Calculated properties

compound; space group; case; functional; remark; result
AsLuPt5; P4/mmm, No. 123; -; OFR2; -; formation energy from the elements -0.8 eV atom⁻¹
EuHg; R-3m, No. 166; -; mBEEF; doubtful: it includes the strain energy of another functional's geometry; formation energy from the elements -0.5 eV atom⁻¹
N4Ta2VW; P3m1, No. 156; -3.6% (0001) biaxial strain, out-of-plane dimension fixed; r2SCAN+rVV10; -; density of states within about 0.2 eV of the Fermi energy 0.214 states/eV per atom
F6MoNi; R-3, No. 148; -; WC; doubtful: it includes the strain energy of another functional's geometry; formation energy from the elements -2.1 eV atom⁻¹
HfSe6TaZr; P3m1, No. 156; -; HSE06+D3(BJ); -; density of states within about 0.2 eV of the Fermi energy 0.234 states/eV per atom
C2I4O2Pt2; C2/c, No. 15; ε_biax = -2.25% in the (001) plane; r2SCANh; -; computed lowest direct band-gap energy E_dir 2.479 eV
WBi2; I4/mcm; -; r²SCAN; -; density of states within about 0.2 eV of the Fermi energy 0.646 states/eV per atom
MoNbS6Ta; Cm, No. 8; -; r2SCAN+D3(BJ); -; formation energy from the elements -1.1 eV atom⁻¹